Computed values

| crystal | case | method | remark | result |
|---|---|---|---|---|
| low-density amorphous InGaZnO4 (5.53 g/cm³) | O atom (bonded to 2 In and 2 Zn; 2.44 Å from the defect) at an O vacancy (charge +2; the missing O was bonded to 2 In, 1 Ga and 1 Zn; nearest metals Zn at 2.2 Å, In at 2.5 Å, In at 2.6 Å, Ga at 3.0 Å and Ga at 3.3 Å) | HSE06 on r²SCAN geometries | such values missed their lab check; a learned potential made the glass; includes a lasting rearrangement of the glass | quadrupole coupling C_Q of ¹⁷O 2.75 MHz |
| baddeleyite-type hafnium oxide | Ca incorporated on the Hf sublattice | DD-RSH-CAM | - | distance from the Ca atom to its nearest neighbour, O (charge -2) 2.19 Å; displacement of the Ca atom from the lattice site (charge -2) 0.05 Å |
| a Si vacancy near the interface of SiO2 on Si(110) | 6.7 Å into the Si from interface 1, at a site bonded to 4 Si | TASK | one site in one model; one charge is only metastable; the same calculation in HSE06 missed its lab check | transition level above valence band of Si (+1/0) -0.10 eV |
| calcium–zirconium neutral-atom pair in isolation | lowest electronic state found, head-on collision, vs. center-of-mass energy | scalar-relativistic CCSD(T) | not checked against measurements | distance of closest approach (at 3 eV) 1.979 Å; distance of closest approach (at 10 eV) 1.664 Å; distance of closest approach (at 30 eV) 1.377 Å; distance of closest approach (at 100 eV) 1.070 Å; distance of closest approach (at 300 eV) 0.816 Å; distance of closest approach (at 1000 eV) 0.564 Å |
| a-Al2O3 with an OH site density of 7.2 sites/nm² | reaction [C11H19O2]* + Mo(CO)6 → [C11H19O2]Mo(CO)5* + CO at a full inhibitor layer of 2,2,6,6-tetramethyl-3,5-heptanedione (enol) (bound by Hthd + OH* → C11H19O2* + H2O; 1.8 per nm²), 1.11 nm² supercell, gas pressure 10 Pa | transition-state theory on optB88-vdW//r²SCAN+rVV10 | not checked against measurements; one patch of a glass that a learned potential made; the slab has a lower form; with estimated vibrations | log10 of the net rate per site in s⁻¹, ignoring competing reactions (150 °C) -17.7; log10 of the net rate per site in s⁻¹, ignoring competing reactions (250 °C) -14.4; log10 of the net rate per site in s⁻¹, ignoring competing reactions (350 °C) -12.1 |
| isolated P atom on suspended pristine monolayer h-BN | activated complex for permeation | r²SCAN+rVV10 | bonds of the sheet break open; the guest pulls one of the sheet's atoms from its place | deformation energy of the sheet 10.97 eV; net spin moment 1 μB |
| amorphous indium gallium zinc oxide with an atomic ratio of In:Ga:Zn = 3:1:1 | In atom (bonded to 4 O and 1 H; to 5 O without the defect; 1.94 Å from the defect) at an O vacancy holding one H (charge +1; as H on metal; the missing O was bonded to 2 In and 2 Zn; nearest metals Zn at 2.0 Å, In at 2.1 Å, In at 2.4 Å, Zn at 2.6 Å and Zn at 3.1 Å) | HSE06 on r²SCAN geometries | such values missed their lab check, which had only other elements; a learned potential made the glass | quadrupole coupling C_Q of ¹¹⁵In -292 MHz |
| the gas-phase ligand exchange BBr3 + SiH3N(CH3)2 → BBr2N(CH3)2 + SiH3Br | - | r²SCAN-D4//ωB97X-D3(BJ) | not checked against measurements | reaction enthalpy at 298 K -115.9 kJ/mol |